Simulation summary

monoclinic BiLaNa₂Se₂S₂ (space group P2/m, #10)
functional: DFT (r2SCAN)
mean distance from S to its 6 nearest neighbours: 2.978 Å
mean distance from Se to its 6 nearest neighbours: 2.975 Å

orthorhombic Sn₄SrSe₃S₂ (space group Immm, #71)
functional: DFT (r2SCAN)
mean distance from S to its 6 nearest neighbours: 2.984 Å

Pb4Cd2Se5S (space group C2/m)
functional: DFT (r2SCAN)
mean distance from S to its 6 nearest neighbours: 2.946 Å
mean distance from Se to its 6 nearest neighbours: 3.011 Å

Sr5Te2S2Se (space group C2/m)
functional: DFT (PBEsol)
mean distance from S to its 6 nearest neighbours: 3.057 Å
mean distance from Te to its 6 nearest neighbours: 3.234 Å

monoclinic Sr₃Ra₃S₅O (space group Cm, #8)
functional: DFT (r2SCAN)
mean distance from S to its 6 nearest neighbours: 3.143 Å
mean distance from O to its 6 nearest neighbours: 2.916 Å

monoclinic Sr₂Ba₄Te₃S₃ (space group Cm, #8)
functional: hybrid DFT (HSE06)
mean distance from S to its 6 nearest neighbours: 3.256 Å
mean distance from Te to its 6 nearest neighbours: 3.372 Å

orthorhombic ordered SrSe₀.₂₅Te₀.₂₅S₀.₅ (space group Cmmm, #65)
functional: hybrid DFT (HSE06)
mean distance from S to its 6 nearest neighbours: 3.139 Å

orthorhombic ordered SrSe₀.₂₅Te₀.₅S₀.₂₅ (space group Cmmm, #65)
functional: hybrid DFT (HSE06)
mean distance from S to its 6 nearest neighbours: 3.187 Å

monoclinic Sr₃Ra₃SO₅ (space group Cm, #8)
functional: DFT (r2SCAN)
mean distance from S to its 6 nearest neighbours: 3.078 Å
mean distance from O to its 6 nearest neighbours: 2.800 Å

monoclinic MgCa₂TeS₂ (space group C2/c, #15)
functional: DFT (r2SCAN)
mean distance from S to its 6 nearest neighbours: 2.857 Å
mean distance from Te to its 6 nearest neighbours: 3.011 Å

monoclinic Sr₆S₅Se (space group C2/m, #12)
functional: DFT (r2SCAN)
mean distance from S to its 6 nearest neighbours: 3.032 Å

monoclinic La₃NOS₂ (space group C2/m, #12)
functional: DFT (r2SCAN)
mean distance from S to its 6 nearest neighbours: 3.088 Å

orthorhombic Sn₃PbSe₃S (space group Amm2, #38)
functional: DFT (r2SCAN)
mean distance from S to its 6 nearest neighbours: 2.980 Å

monoclinic Ca₄Sr₂TeS₅ (space group C2, #5)
functional: DFT (r2SCAN)
mean distance from S to its 6 nearest neighbours: 2.945 Å